{"formula": "4H-silicon carbide", "case": "O-for-C substitution next to a Si-on-C antisite defect, 4H polytype, 0 charge state, C site with 4 Si neighbors at 1.89 Å", "xc": "DFT (r2SCAN)", "remark": "such values missed their lab check", "C 1s core-electron binding energy shift ΔCEBE referenced to defect-free bulk (initial-state model, mean of 2 atoms at a distance of 2.5 Å from the defect centre) [eV]": -0.17, "ΔEB(C 1s) w.r.t. perfect bulk (initial-state approx., 1 atom, 3.3 Å from defect center) [eV]": 0.40, "C 1s core-electron binding energy shift ΔCEBE referenced to defect-free bulk (initial-state model, mean of 2 atoms at a distance of 3.8 Å from the defect centre) [eV]": -0.16, "ΔEB(C 1s) w.r.t. perfect bulk (initial-state approx., 1 atom, 4.3 Å from defect center) [eV]": 0.31}